interstitial hydrogen near the SiO2-on-Si0.75Ge0.25(001) interface, Si0.75Ge0.25 strained to Si, 1.0 Å deep in the amorphous SiO2 measured from interface #2, number of bonds: 1 to O for charge +1 e, 1 to Si for charge -1 e / TASK (remark: one site in one model; a metastable level in HSE06; its rebonding leaves an atom further out short of a bond; the same calculation in HSE06 missed its lab check) / transition level above valence band of Si0.75Ge0.25 (+1/0) 0.03 eV / transition level above valence band of Si0.75Ge0.25 (0/-1) 0.55 eV